ZrTi2N4 (Pnma) by r2SCAN meta-GGA -> calculated smallest direct band-gap energy Eg,dir 1.86 eV
potassium lanthanum sulfide (KLaS2) (No. 166) by HSEsol -> calculated smallest direct band-gap energy Eg,dir 3.68 eV, density 3.55 g/cc, ΔE vs. competing phases -102 meV per atom
copper(I) tetrathiophosphate (Cu3PS4) (No. 31) by r2SCANh -> calculated smallest direct band-gap energy Eg,dir 2.28 eV, density 4.22 g/cc, ΔE vs. competing phases -95 meV per atom
lithium cesium tungstate (CsLiWO4) (No. 82) by HSE06 hybrid DFT -> calculated smallest direct band-gap energy Eg,dir 6.27 eV
RbFeTe2 (No. 119) by HSE06 hybrid DFT -> calculated smallest direct band-gap energy Eg,dir 1.14 eV, density 4.79 g/cc
Li2CoO2 (No. 164) by r2SCAN meta-GGA -> calculated smallest direct band-gap energy Eg,dir 1.48 eV
Tl4CuInTe4 (No. 23) by HSE06 hybrid DFT -> calculated smallest direct band-gap energy Eg,dir 1.23 eV
Rb2Ni3S4 (Fmmm) by r2SCAN+rVV10 -> calculated smallest direct band-gap energy Eg,dir 1.20 eV